DFT results

| Formula | Symmetry | System | Theory | Remark | Result |
|---|---|---|---|---|---|
| bare Ru(0001) | - | reaction Hhfac → C5HF6O2* + H* (by C-H scission; Hhfac = hexafluoroacetylacetone (enol)), 1.01 nm² cell | RPBE//r²SCAN+rVV10 | r2SCAN+rVV10 missed its lab check on barriers | activation barrier (from the adsorbed state) 0.64 eV; transition-state energy (relative to the separated reactants) 0.64 eV |
| tetragonal Mg2Rh | I4/mmm, tetragonal | r2SCAN lattice parameters and atomic positions | LAK + Boltzmann transport with a constant mean free path | not checked against measurements | transverse orbital magnetoresistance Δρ/ρ (averaged over three axes, with field times mean free path at 100 T nm) 0.43 %; transverse orbital magnetoresistance Δρ/ρ (averaged over three axes, with field times mean free path at 1000 T nm) 17 %; longitudinal orbital magnetoresistance Δρ/ρ (averaged over three axes, with field times mean free path at 100 T nm) 0.18 %; longitudinal orbital magnetoresistance Δρ/ρ (averaged over three axes, with field times mean free path at 1000 T nm) 8.7 % |
| non-crystalline InGaZnO4 formed by cooling at 3 kelvin per picosecond | - | Ga atom (bonded to 5 O; 4.00 Å from the defect) at interstitial H (charge -1; as a hydroxyl; nearest metals Ga at 2.4 Å, Ga at 2.4 Å, In at 2.6 Å, In at 2.7 Å and In at 2.9 Å) | HSE06 on r²SCAN geometries | such values missed their lab check; a learned potential made the glass; metals trap two of the electrons, and in HSE06 such forms are almost never as stable as charge +1 | quadrupole coupling C_Q of ⁷¹Ga -20.0 MHz |
| gaseous SeI4⁻ | - | doublet, rearranged, anion of: selenium tetraiodide | ωB97X-D3(BJ) | - | zero-point energy 0.057 eV; lowest harmonic wavenumber 14 cm-1; highest harmonic wavenumber 233 cm-1 |